Q: What does DFT-PBEsol give for TiNbPd₄ (space group Pmmm, no. 47)?
A: The K_0 is 205 GPa.

Q: What does MACE-MPA-0 (machine-learned potential) give for ZnMnP (space group P4/nmm, no. 129)?
A: The K_0 is 135 GPa.